Calculated properties

With GGA-PBE, we obtain for SnMg4SiO8 (F-43m, no. 216) a ΔEf of -2.5 eV/atom. With GGA-PBEsol, we obtain for LuScO3 (P3m1, no. 156) (+0.8% biaxial strain in the (0001) plane) a static εr of 22. With GGA-PBEsol, we obtain for VPd3Ni2SiGe2 (Pm) a lattice parameter a of 6.144 Å, a unit-cell edge length b of 3.572 Å, a unit cell dimension c of 6.281 Å, a density of 9.010 g/cm³, an average nearest-neighbor distance of 2.392 Å and an angle β between the conventional lattice vectors a and c of 117.9 °. With GGA-PBEsol, we obtain for Zn5STe4 (R3m, no. 160) a calculated electronic band gap of 0.4 eV. Calculations on MgPb2SeTe2 (P-3m1, no. 164) (on the lattice of Pb2CdSeTe2) with PET-OMat-S (machine-learned potential) yield a shear modulus (VRH average) of 19.93 GPa, a VRH-averaged elastic modulus E of 51.19 GPa, a C11 of 63.03 GPa, a C12 of 25.94 GPa, a C13 of 29.71 GPa and a C33 of 58.69 GPa. Calculations on CoPdOSe (R3m, no. 160) with GGA-PBEsol yield a ΔEf of -0.4 eV/atom. With WC, we obtain for Hf2PbSrO6 (Pmm2, no. 25) (remark: doubtful: it includes the strain energy of another functional's geometry) a ΔEf of -3.0 eV/atom. With r²SCAN, we obtain for PbSnBa2O6 (P4/mmm, no. 123) (remark: doubtful) a density of states within about 0.2 eV of the Fermi energy of 0.022 states/eV per atom. With HSE, we obtain for GeSi7 (Pmm2, no. 25) (+1.5% shear strain between [100] and [010]) a calculated direct gap Eg,dir of 1.225 eV. With GGA-PBE, we obtain for Na6PBi (P-6m2, no. 187) a softest optical mode frequency at q = 0 (negative if unstable) of 51.46 cm-1. With GGA-PBEsol, we obtain for MoPdS4 (Imma, no. 74) a density of states within about 0.4 eV of the Fermi energy of 0.594 states/eV per atom. With GGA-PBE, we obtain for PbMgO2 (P4mm, no. 99) a calculated electronic band gap of 1.8 eV.